compound  space group  system  theory  surface energy [J/m2]
(11-20) ordered Al0.5Ga0.5P surface  P3m1, trigonal  film thickness 9.7 Å  PET-OMat-S (machine-learned potential)  0.74